Computed values

r2SCAN on HSE06 geometries run on wurtzite gallium mononitride (P63mc, No. 186), Mg_Ga-In_Ga, charge 0, spin 1/2, about C1 symmetry, nucleus: Ga with 4 N at 1.92 to 1.95 Å, 5.05 Å from the atom with the most spin (remark: may not be the lowest state of this charge; the cell is far too small for this state; sensitive to the k-mesh; the isotropic part lacks core polarization; in a test radical the isotropic part was over 25% off the all-electron value) finished: isotropic ⁶⁹Ga hyperfine coupling a = -26.4 MHz, axial ⁶⁹Ga hyperfine coupling b (A∥ = a + 2b) = 1.41 MHz